Calculations on CuPdZr2 (Amm2, orthorhombic) with r²SCAN yield a shear modulus of 26.3 GPa, a modulus of elasticity of 74.2 GPa, a transverse contraction ratio of 0.41, a D_calc of 7.98 g/cc, a bulk modulus of 135 GPa and a universal anisotropy of 20.